Calculated properties

Te2O3F2 [P-1] | HSE06 | calculated lowest direct bandgap 4.82 eV